r²SCAN+rVV10 predicts that CsAgPaSe4 [P21/m] has a N(EF) including spin-orbit coupling of 0.13 per eV per atom.
r2SCAN gives tetragonal MgPd6Pt2 [P4_2/mnm] a N(EF) including spin-orbit coupling of 1.09 per eV per atom.
r2SCAN gives tetragonal AuInZr2 [I4/mmm] a N(EF) including spin-orbit coupling of 0.71 per eV per atom.
r2SCAN predicts that CaMg9Au3 [C2/m] has a N(EF) including spin-orbit coupling of 0.42 per eV per atom.
r2SCAN gives monoclinic Cl8IrLi2Pb [P2/m] a N(EF) including spin-orbit coupling of 0.35 per eV per atom.
r2SCAN predicts that orthorhombic Al4CrHf [Pmma] has a N(EF) including spin-orbit coupling of 0.39 per eV per atom and an E_coh (SOC) of 4.09 eV per atom.
r2SCAN gives orthorhombic AgPtSc [Cmcm] a N(EF) including spin-orbit coupling of 0.42 per eV per atom.
r2SCAN gives tetragonal GaSi3W2 [P4mm] a N(EF) including spin-orbit coupling of 0.30 per eV per atom.
r2SCAN predicts that Hf2PdZn6 [P-3m1] has a N(EF) including spin-orbit coupling of 0.52 per eV per atom.
r2SCAN predicts that cubic Hf3NZr [Pm-3m] has a N(EF) including spin-orbit coupling of 0.81 per eV per atom and an E_coh (SOC) of 6.45 eV per atom.
r2SCAN gives tetragonal Bi2CaPd5 [I4/mmm] a N(EF) including spin-orbit coupling of 0.39 per eV per atom.
r2SCAN predicts that monoclinic Ga6TaV5 [P2/m] has a N(EF) including spin-orbit coupling of 0.49 per eV per atom.
r2SCAN gives CuAu6Al3 [P21/m] a N(EF) including spin-orbit coupling of 0.26 per eV per atom.
r2SCAN predicts that triclinic IrNTi6 [P-1] has a N(EF) including spin-orbit coupling of 0.65 per eV per atom and an E_coh (SOC) of 5.68 eV per atom.
r2SCAN predicts that orthorhombic Ba3Pt2Zn [Pnma] has a N(EF) including spin-orbit coupling of 0.48 per eV per atom.
r2SCAN gives monoclinic Nb3Ta2Ti2 [C2/m] a N(EF) including spin-orbit coupling of 1.57 per eV per atom and an E_coh (SOC) of 6.15 eV per atom.
r2SCAN predicts that orthorhombic Au2Ba3Ge4Pd2 [Immm] has a N(EF) including spin-orbit coupling of 0.68 per eV per atom.
r2SCAN gives tetragonal Ir2ThZn2 [P4/mmm] a N(EF) including spin-orbit coupling of 0.38 per eV per atom.
r2SCAN predicts that Ni6Pt5Ga [Immm] has a N(EF) including spin-orbit coupling of 1.08 per eV per atom.
r2SCAN predicts that hexagonal B3GeTa4 [P6_3/mmc] has a N(EF) including spin-orbit coupling of 0.31 per eV per atom.
r2SCAN predicts that Zn6Sb [P4/mmm] has a N(EF) including spin-orbit coupling of 0.32 per eV per atom.
r2SCAN gives La3NiGa3Sn2 [P-62m] a N(EF) including spin-orbit coupling of 0.58 per eV per atom.
r2SCAN gives Ca2Mg3Au4 [P21/c] a N(EF) including spin-orbit coupling of 0.38 per eV per atom.
r2SCAN predicts that monoclinic Ag5Au5Mg2 [C2/m] has a N(EF) including spin-orbit coupling of 0.26 per eV per atom.